First-principles data

Crystal & Symmetry & Case & Functional & Remark & Result \\
\hline
Cu2InGaO4 & P-3m1 & (10-10) surface, 5.4 Å film & rSCAN & - & CBM depth below vacuum 4.48 eV \\
PdNi & R-3m & (11-20) surface, 6.6 Å film & DFT-PBE & - & DOS within ~0.2 eV of EF 1.563 states/eV per atom; near-EF spin polarization -73.94 %; largest single-site spin moment (m_max) 0.872 μB \\
SnGe₄SiN₈ & #12 & Sn_Ge× (4-fold site), 28-atom supercell, referenced to the pure elements & DFT (LDA) & doubtful: it includes the strain energy of another functional's geometry & defect formation enthalpy ΔHf 0.71 eV \\
Si₃CGe₂ & #119 & (100) face, 3.6 Å thin film & DFT-PBE & - & VBM depth below vacuum 4.27 eV \\